DFT results

| Crystal | Symmetry | Case | Functional | Computed lowest direct band-gap energy E_dir [eV] | experiment |
|---|---|---|---|---|---|
| ScGe2SbSe5 | P3m1, No. 156 | - | r2SCAN | 0.784 | - |
| AlB3N4 | Imm2, No. 44 | at a pressure of 4 GPa | PBE+D4 | 2.519 | - |
| SnSi4Ge5 | I-4, No. 82 | under uniaxial strain of +1% in the [001] direction, other dimensions fixed | optB86b-vdW | 0.997 | - |
| BaBi2HfO6 | R32, No. 155 | - | revPBE | 0.671 | - |
| LiLuO2 | R-3m, No. 166 | - | PBE0@PBE | 7.196 | - |
| Cu2O | Pn-3m | - | GW (G₀W₀@PBE) | 1.251 | band gap 2.2 eV (cuprite) |
| TiSi3O8 | C2, No. 5 | - | PBE | 4.393 | - |
| HfSnW2N4O4 | Cm, No. 8 | - | PBE0@PBE | 3.739 | - |